Calculated properties

Task: estimate the r²SCAN result for the Ca_{Ga}-Sn_{Ga} associate in gallium mononitride (in the q = 0 charge state) (remark: such values missed their lab check, which had only other elements).
Answer: initial-state Ga 2p core-level shift ΔE_B with respect to the perfect crystal for the atom at 4.0 Å from the defect centre -0.12 eV, initial-state Ga 2p core-level shift ΔE_B with respect to the perfect crystal for the atom at 4.1 Å from the defect centre 0.15 eV, initial-state Ga 2p core-level binding-energy shift relative to the perfect crystal, averaged over 2 atoms 4.2 Å from the defect center -0.21 eV and initial-state Ga 2p core-level binding-energy shift relative to the perfect crystal, averaged over 2 atoms 4.6 Å from the defect center -0.21 eV

Q: What does r²SCAN give for the Ca_{Ga}-Zr_{Ga} associate in monoclinic gallium sesquioxide (charge state 0, at the Ga site coordinated by 6 O at 1.94–2.07 Å) (remark: such values missed their lab check, which had only other elements)?
A: The initial-state Ga 2p core-level shift ΔE_B with respect to the perfect crystal for the atom at 4.1 Å from the defect centre is -0.14 eV, the initial-state Ga 2p core-level shift ΔE_B with respect to the perfect crystal for the atom at 4.2 Å from the defect centre is 0.10 eV, the initial-state Ga 2p core-level shift ΔE_B with respect to the perfect crystal for the atom at 4.6 Å from the defect centre is -0.23 eV and the initial-state Ga 2p core-level shift ΔE_B with respect to the perfect crystal for the atom at 4.7 Å from the defect centre is 0.15 eV.

Task: estimate the r²SCAN result for the Sn_{Ga}-H_{i} associate in gallium monoarsenide (in the q = 0 charge state) (remark: such values missed their lab check, which had only other elements; one k-point can split like atoms by about 0.3 eV).
Answer: initial-state Ga 2p core-level binding-energy shift relative to the perfect crystal, averaged over 3 atoms 3.0 Å from the defect center -0.03 eV and initial-state Ga 2p core-level binding-energy shift relative to the perfect crystal, averaged over 4 atoms 4.3 Å from the defect center -0.01 eV